First-principles data

wurtzite GaN (P63mc), Al on Ga's site next to interstitial N, charge +2, C1 symmetry, local vibrational mode: the 6th highest of 8, mostly of atoms other than the defect's N and Al, in a phonon gap
functional: r2SCAN
remark: its lab check passed, but had no case like this
¹⁴N → ¹⁵N isotope shift of the harmonic frequency for an N atom 1.18 Å from the defect N atom: -12.4 cm-1

2H-WSe2, H-Cl pair (H_i–Cl_Se), 2H polytype, at the measured lattice, charge 0, Cs symmetry, local vibrational mode: the 2nd highest of 3, a bend or wag of H across its bonds to W and Cl
functional: r2SCAN
harmonic frequency shift on replacing the defect's hydrogen with deuterium: -222.2 cm-1
harmonic H/D frequency ratio with the defect's H replaced by D: 1.398

ZB InP, H-H pair (H_i–H_i), charge 0, D2d symmetry, local vibrational mode: the 2nd highest of 3, mainly a rattling of the whole H2 molecule, 2-fold degenerate
functional: r2SCAN
Δω_harm (H → D at both defect H atoms): -199.5 cm-1
harmonic H/D frequency ratio with both H atoms of the defect replaced by D: 1.403

3C-SiC (F-43m), interstitial N, 3C polytype, charge -1, C1 symmetry, local vibrational mode: the highest of 2
functional: r2SCAN
harmonic wavenumber shift Δν for ¹⁵N-for-¹⁴N substitution at the defect's nitrogen atom: -30.3 cm-1
Δν_harm (¹²C→¹³C, one C at 1.43 Å from defect N): -13.2 cm-1